Calculated properties

| Crystal | Symmetry | Case | Theory | Remark | Result |
|---|---|---|---|---|---|
| C2/m β-Ga2O3 as a free-standing (001) film of 6 cation layers | - | hkl for a 12.2 × 3.0 × 5.8 Å cell, ε_biax = +2%, bare | r2SCAN+rVV10 | this method missed its lab check | percent change in the distance between cation planes 1 and 2 with respect to the bulk (counting inward from each surface and averaging the two) 14.1 %; percent change in the distance between cation planes 2 and 3 with respect to the bulk (counting inward from each surface and averaging the two) -0.1 %; percent change in the distance between cation planes 3 and 4 with respect to the bulk (counting inward from each surface and averaging the two) -0.2 % |
| amorphous mixed oxide of indium, gallium and zinc in the atomic proportions 5:1:3 | - | Zn atom (bonded to 4 O and 1 H; to 4 O without the defect; 1.87 Å from the defect) at interstitial H (charge -1; as H on metal; nearest metals In at 1.8 Å, Zn at 1.9 Å, In at 2.3 Å, Ga at 2.5 Å and Zn at 3.4 Å) | r2SCAN | such values missed their lab check; a learned potential made the glass; usually not the lowest form at this charge; the sign means little, as η is near 1 | zinc-67 quadrupolar coupling C_Q -12.7 MHz; electric field gradient asymmetry parameter 0.98 |
| (10-10)-oriented 180° domain wall in Al0.574Zn0.213Hf0.213N with the wurtzite structure | - | zigzag IDB*, single disorder realization, 216 sites | r2SCAN on r2SCAN+rVV10 geometries | not checked against measurements | domain wall energy per unit area 195 mJ/m²; mean ΔE_DW,mig (flat wall, single step) 285 mJ/m² |
| reaction MoH2Cp2* + O* → MoH2(cyclo[CCHCHCHCH])(Cp)* + OH* on Mo(110) precovered with 11.4 O per nm² | - | supercell area of 1.75 nm² | harmonic transition-state theory on optB88-vdW//rev-vdW-DF2 | the same calculation in rev-vdW-DF2 missed its lab check on clean surfaces' barriers; the layer rearranges into a lower form than its reference; the layer has a lower arrangement that the search missed; the layer rearranges into a higher form than its reference, and a lower one may exist; may be too fast, as any rise to the separated fragments isn't counted | 200 °C forward rate constant per site at unit coverages, log10(k/s⁻¹) 1.1; 300 °C forward rate constant per site at unit coverages, log10(k/s⁻¹) 3.4; 400 °C forward rate constant per site at unit coverages, log10(k/s⁻¹) 5.0 |
| CH3N(C)CH2CN(CH2)CH3/Ni(111) | - | - | RPBE//rev-vdW-DF2 | the same calculation in rev-vdW-DF2 missed its lab check | energy of formation from CH4(g), NH3(g) and H2(g) 9.51 eV |
| α-cristobalite SiO2(101) with 4.9 single silanols per nm² | - | etch step (*O)2TiF2 + HF(g) → (*O)TiF3 + *OH (HF breaking the Ti-O back bond; once the site has reacted with 1 HF; Ti in place of the reacting Si atom; the site also has a dative bond to *OH), 1.63 nm² cell | HSE06-D3(BJ)//r2SCAN+rVV10 | r2SCAN+rVV10 missed its lab check on barriers | activation energy from the adsorbed state 0.65 eV; relative TS energy (separated reactants = 0) -0.02 eV; reverse activation barrier measured from an intermediate state 0.35 eV |
| amorphous InGaZnO4 (cooled at 270 K/ps) | - | Ga atom (bonded to 5 O; 3.89 Å from the defect) at interstitial H (charge -1; as H on metal; nearest metals Ga at 1.7 Å, In at 2.3 Å, Ga at 2.5 Å, Ga at 2.6 Å and Zn at 3.1 Å) | LAK on r2SCAN geometries | such values missed their lab check; a learned potential made the glass; usually not the lowest form at this charge | ⁷¹Ga quadrupolar coupling constant C_Q -11.5 MHz |
| otherwise H-saturated Si(110) surface | - | loss peak (mostly the Ge-H stretch of GeH bonded to three Si) in the infrared difference spectrum (after less before, reacting groups only, field normal to the surface, 20 cm-1 line width) of the step Cl* + H* → HCl(g) (at two bonded surface atoms (Si-Cl and Ge-H)), 1.3 nm² surface cell | r2SCAN+rVV10 | not checked against measurements; this method's intensities are noisy on Si and Ge, and weak ones by twofold or more; the product may have lower forms | equivalent single-line IR intensity of the bleach (peak-height basis, per cell) 13 km/mol |
| β-Si3N4 | - | pair made of P substituting for Si and P substituting for Si (P_{Si}–P_{Si}), charge -1, spin 1/2, about C1 symmetry, nucleus: P with 2 N at 1.73 to 1.76 Å, part of the defect and with the most spin | DD-PBE0 on HSE06 geometries | this charge is never the stable one; the isotropic part lacks core polarization | isotropic component of the phosphorus-31 hyperfine tensor 324 MHz; axial hyperfine parameter b of phosphorus-31 (with A∥ = a + 2b) 263 MHz |
| a-Ta2O5 (4.7 OH/nm²) | - | reaction SiMe3(NMe2) → SiMe3* + NMe2* (SiMe3(NMe2) = (dimethylamino)trimethylsilane), surface cell area 1.27 nm² | HSE06-D3(BJ)//r2SCAN+rVV10 | not checked against measurements; one patch of a glass that a learned potential made; the slab has a lower form | adsorbed-product state energy with respect to the isolated reactants -1.42 eV |
| orthorhombic TiSi2 | Fddd, orthorhombic | freestanding [001]-oriented nanowire, 0.79 nm in diameter,, bulk lattice parameters ordered a < b < c, periodic unit Ti10Si20 with 30 atoms | r2SCAN | partly reconstructed from the ideal cut | average relaxation-induced bond strain with respect to the ideal as-cut geometry -1.9 %; maximum internuclear distance across the wire 7.1 Å |
| alpha-MoTe2 | - | Ge substituting for Te (Ge_{Te}) | r2SCAN+rVV10 | - | number of unpaired electrons per defect of charge 0 0.0 |
| Si(OEt)4 adsorbed on bare anatase TiO2(101) | - | molecular adsorption, coverage 0.52 nm⁻² | ωB97M-V//r2SCAN+rVV10 | not checked against measurements; at best metastable, as a reacted form is lower in r2SCAN+rVV10 | binding energy to the surface (negative if bound) -1.87 eV |
| 4H-SiC | P63mc, hexagonal | B substituting for C (B_{C}), 4H polytype, charge state +1, S = 1, at the quasi-cubic C site, approximately Cs symmetry | r2SCAN on HSE06 geometries | the ground state is unsure | summed spin population Σρ(B) 0.50 electrons; summed spin population Σρ(C) 1.22 electrons; summed spin population Σρ(Si) 0.29 electrons |
| fluorinated α-Al2O3(0001) with 15.3 F/nm² | - | top Al atom (originally bonded to 3 O and 3 F) carrying 1 CH3 (the surface has 1 F fewer), 1.37 nm² supercell | r2SCAN+rVV10 | - | net Bader charge on the Al atom 2.58 e; overall QTAIM (Bader) charge of the ligands -0.76 e; outward displacement of the Al atom 0.06 Å; length of the shortest bond between Al and a surface atom 1.77 Å; number of surface bonds retained by the Al atom 5 |
| gas-phase reaction SnMe3(SiH3) → SnMe3 + SiH3 | - | - | ωB97M-V//PBE0-D3(BJ) | - | bond dissociation enthalpy at 298 K 281.2 kJ/mol; Gibbs energy change on reaction at 298 K and 1 bar 234 kJ/mol; Gibbs energy change on reaction at 500 K and 1 bar 200 kJ/mol; Gibbs energy change on reaction at 700 K and 1 bar 167 kJ/mol |
| cubic Ir | Fm-3m, cubic | complex formed by two interstitial carbon atoms, 108-site cell, pair separation 4.71 Å, no common host neighbours, 6 Ir neighbours per C | PBEsol on rescaled r2SCAN geometries | not checked against measurements; may not be converged with the k-mesh | E_b (positive if bound) -0.037 eV |
| gaseous SnF4(PH3) | - | name: tetrafluoro(phosphine)tin | ωB97M-V//ωB97X-D3(BJ) | not checked against measurements | IP_vert 11.98 eV; adiabatic ionization energy (cation is a weakly bound complex of fragments) 9.96 eV; electron affinity (vertical) 0.59 eV; electron affinity (adiabatic, anion in loosely held pieces) 2.12 eV; negative-ion vertical detachment energy (ion made up of loosely held fragments) 4.19 eV |
| CH2CH2CH2CH2CH2 ring adsorbed on Rh(111) | - | - | rev-vdW-DF2 | - | ΔZPVE on adsorption -0.07 eV; q_Bader(ads) 0.03 e; ΔWF on adsorption, 1.01 nm² per adsorbate -0.68 eV; highest harmonic vibrational frequency of the adsorbate 2995 cm^-1 |
| gaseous MgEt2 | - | name: diethylmagnesium | r2SCAN-D4//ωB97X-D3(BJ) | not checked against measurements | IP_vert 7.53 eV; adiabatic IE 7.13 eV; EA_ad 0.30 eV; vertical detachment energy of the anion 0.67 eV |
| pseudomorphic Os/ML-MoS2, where ML denotes a single layer of MoS2 | - | - | r2SCAN+rVV10 | this method missed its lab check on wetting | per-atom energy of deposited monolayer 1 relative to the unstrained bulk metal (negative if the film wets the substrate) 3.80 eV; differential formation energy per atom of monolayer 2 (reference: unstrained bulk metal) 0.88 eV; differential formation energy per atom of monolayer 3 (reference: unstrained bulk metal) 0.93 eV; difference in surface energy between the 1 ML-covered and clean substrate, film atoms referenced to the bulk metal 6.98 J m⁻²; E_b(1 ML) = (E_slab + N E_atom − E_ML/slab)/N 4.76 eV |
| interstitial H in amorphous Ga-Zn oxide (Ga:Zn = 5:1) | - | 174-atom sample no. 8, Fermi level at the conduction band minimum, against ½H2 | HSE06 (relaxed in HSE06) | a learned potential made the glass; the activation energy is too high, to judge by measurements | sum of the lowest formation energy and the long-range migration barrier, charge +1 1.25 eV |
| O-covered Ru(0001) at a coverage of 7.9 O atoms/nm², starting from the clean surface | - | 0.76 nm² supercell | r2SCAN+rVV10 | from a provisional projection | mean O-Ru ICOHP (added O bonded to 3 Ru, in an hcp hollow) -3.54 eV; mean O-Ru bond order ICOBI (added O bonded to 3 Ru, in an hcp hollow) 0.48 |
| the gas-phase reaction Ga(NMe2)(OiPr)2 → Ga(OiPr)2 + NMe2 | - | - | a collision-limit estimate on r2SCAN-D4//PBE0-D3(BJ) | not checked against measurements | upper limit of log10 k∞ (k∞ in s⁻¹) at 200 °C -10.4; upper limit of log10 k∞ (k∞ in s⁻¹) at 300 °C -5.2; upper limit of log10 k∞ (k∞ in s⁻¹) at 400 °C -1.6 |
| B substituting for Si at the (101) twin boundary in MnP-type NiSi | - | one solute atom per 1.01 nm² | PBEsol | not checked against measurements; the fracture surfaces are metastable | Rice-Wang change in cleavage work per impurity atom (negative when embrittling), impurity at its minimum-energy site on either cleaved surface -0.58 eV |
| electron-attachment-induced fragmentation of vapor-phase WClBr into WCl⁻ and neutral Br | - | - | PBE0-D3(BJ)//ωB97X-D3(BJ) | not checked against measurements; includes a large, rough spin-orbit shift; a ground state's spin is unsure | thermochemical reaction threshold ΔE(0 K) 2.54 eV |
| rupture of the silicon–carbon bond of the low-k organosilicate model compound SiF3-CH3 by the combined action of HF and H3O⁺ in an aqueous medium | - | 3 extra explicit H2O, [preassociated etchant] = 1 M, associative mechanism | PBE0-D3(BJ)/SMD//B3LYP-D4 | this method missed its lab check | ΔG of the reactant complex vs. separated reactants (25 °C) 31.5 kJ/mol; ΔG of TS1 for Si-F bond formation at 25 °C with respect to the separate reactants 57.8 kJ/mol; ΔG_IM relative to the sum of the isolated reactants (adduct intermediate, T = 25 °C) 51.9 kJ/mol; Gibbs energy of the second transition state relative to the separated reactants (Si-O forms, Si-C breaks and H transfer, 25 °C) 152.6 kJ/mol; Gibbs free energy of the product complex relative to the separated reactants at 25 °C -32.9 kJ/mol |
| atomic hydrogen on the bare Cu(110) surface | - | adsorbate surface density 0.93 × 10¹⁸ m⁻² | r2SCAN+rVV10 | - | surface deformation energy 0.04 eV; ΔE_int of the deformed adsorbate and slab -2.69 eV; nonlocal dispersion contribution to the adsorption energy -0.03 eV; ΔZPVE upon adsorption 0.17 eV; highest harmonic wavenumber of the adsorbate 1286 cm^-1 |
| a-HfO2 (6.7 OH/nm²) | - | reaction O-H* + MoO2Cl2 → O-MoO2Cl* + HCl at a full inhibitor layer of 3-hexyne (bound by hexyne + H* → C6H11*; 2.5 per nm²), 1.19 nm² surface unit cell, gas-phase pressure of 10 Pa | transition-state theory on r2SCAN+rVV10 | not checked against measurements; an unconfirmed saddle; one patch of a glass that a learned potential made; with estimated vibrations | log10 of the site-normalized net reaction rate in s⁻¹ at 250 °C, with competing channels neglected -2.9; log10 of the site-normalized net reaction rate in s⁻¹ at 400 °C, with competing channels neglected -2.5; log10 of the site-normalized net reaction rate in s⁻¹ at 550 °C, with competing channels neglected -2.1 |
| ZrO2 + 6.25 at.% Ge (cation basis), orthorhombic Pbca, antipolar | - | +1% biaxial strain relative to the polar phase's (001) plane, lowest-energy orientation for this phase, one Zr30Ge2O64 SQS cell | r2SCAN | not checked against measurements | minimum pseudocubic lattice parameter 4.977 Å; intermediate pseudocubic lattice parameter 5.104 Å; length of the longest pseudocubic cell edge 5.372 Å |
| gaseous SiHFCl | - | name: chlorofluorosilyl radical | ωB97M-V//ωB97X-D3(BJ) | not checked against measurements | IP_vert 9.11 eV; electron affinity (vertical) 1.32 eV; vertical detachment energy of the anion 2.79 eV |
| 4H-SiC:N (P63mc, [N] = 1.0×10²¹ cm⁻³, 2.08% of C sites) | - | neutral dopant in a periodic supercell, quasi-cubic site with 4 Si neighbors, undoped r2SCAN lattice parameters, 3m site symmetry, without SOC | TASK on r2SCAN geometries | the same calculation in HSE06 missed its lab check; another form is close in energy, and other methods may prefer it | height of the Fermi level above the valence band top 3.297 eV; optical effective mass of electrons m*_opt 0.398 m_0; bare free-carrier plasmon energy 1.87 eV |